Simulation summary

crystal & symmetry & case & measured & theory & remark & result \\
\hline
monoclinic YAlGe2O7 & C2, #5 & - & - & GW (G0W0 from r2SCAN) & - & calculated widest gap near the Fermi level 6.201 eV; calculated gap between filled and empty levels 6.201 eV \\
monoclinic Ba2VO4 & P2_1/c, #14 & As incorporated on the O sublattice (site 4 of 4), 1/16 substitution & - & DFT-r2SCAN & doubtful & calculated widest gap near the Fermi level 1.534 eV \\
In3Ga2P5 & Cm & - & - & DFT-PBEsol & - & calculated widest gap near the Fermi level 0.882 eV; calculated gap between filled and empty levels 0.882 eV \\
BaAl2Ti2O8 & P-3 & Si substituting for Al, 1 in 4 & - & HLE16 & - & calculated widest gap near the Fermi level 3.890 eV; calculated gap between filled and empty levels 0.000 eV \\
monoclinic In2GaP3 & P2_1, #4 & - & - & DFT-PBEsol & - & calculated widest gap near the Fermi level 0.813 eV; calculated gap between filled and empty levels 0.813 eV \\
rhombohedral NaInSe2 & R-3m, #166 & - & - & DFT-r2SCAN & - & calculated widest gap near the Fermi level 1.492 eV; calculated gap between filled and empty levels 1.492 eV \\
tetragonal Cd4SSeTe2 & I-42m, #121 & As incorporated on the Se sublattice, 1/4 substitution & - & DFT-HSE06 & - & calculated widest gap near the Fermi level 0.624 eV; calculated gap between filled and empty levels 0.236 eV; net spin moment of the cell 1 μB; largest spin moment on one atom 0.293 μB \\
orthorhombic MgCdZn2Te4 & Amm2, #38 & Al incorporated on the Zn sublattice, 1/8 substitution & - & DFT-HSE06 & - & calculated widest gap near the Fermi level 1.772 eV; calculated gap between filled and empty levels 0.000 eV \\
Na5LaW4O16 & I41/a & Mg substituting for Na (6-fold site), 1 in 10 & - & BEEF-vdW & - & calculated widest gap near the Fermi level 3.831 eV; calculated gap between filled and empty levels 0.497 eV \\
MgZn2WN4 & I-42m & - & - & DFT (LDA) & - & calculated widest gap near the Fermi level 2.259 eV; calculated gap between filled and empty levels 2.259 eV \\
triclinic InGaAsSb & P1, #1 & neutral As antisite on the In site (site 2 of 2), supercell of 32 atoms & - & LC-ωPBE+SOC & doubtful: the result may have an error that comes from the set-up or the analysis & calculated widest gap near the Fermi level 3.619 eV; calculated gap between filled and empty levels 3.619 eV \\
Mg2SiO4 & Cmc21 & Te substituting for Mg (4-fold site), 1 in 20 & undoped Mg2SiO4 (forsterite, Pnma): band gap = 8.7 eV (300 K, normal-incidence specular reflectance) & DFT (LDA) & - & calculated widest gap near the Fermi level 2.319 eV; calculated gap between filled and empty levels 2.319 eV \\
In4Ga4P3As5 & P3m1 & neutral Ga interstitial, 48-atom cell & - & DFT-HSE06 & - & calculated widest gap near the Fermi level 0.256 eV; calculated gap between filled and empty levels 0.000 eV \\
orthorhombic In4ClI3 & Cmmm, #65 & neutral In vacancy (next to 2 Cl and 4 I), supercell of 32 atoms & - & AM05 & doubtful: the cell's symmetry or starting geometry may have kept it from a lower structure & calculated widest gap near the Fermi level 1.271 eV; calculated gap between filled and empty levels 0.000 eV \\
tetragonal RaAl2Te4 & I422, #97 & K incorporated on the Ra sublattice, 1/4 substitution & - & DFT-r2SCAN & - & calculated widest gap near the Fermi level 2.116 eV; calculated gap between filled and empty levels 0.000 eV \\
trigonal Cd2Zn2SSe3 & P3m1, #156 & - & - & PBEsol+D3 & - & calculated widest gap near the Fermi level 0.731 eV; calculated gap between filled and empty levels 0.731 eV \\